DFT results

| crystal | system | theory | remark | ¹⁷O QCC (C_Q) [MHz] |
|---|---|---|---|---|
| amorphous InGaZnO4 of low density (5.24 g/cm³) | O atom (bonded to 2 Ga and 1 Zn at 1.84 to 1.98 Å), defect-free, quenched sample 2 | HSE06 on r2SCAN geometries | such values missed their lab check; a learned potential made the glass | 5.92 |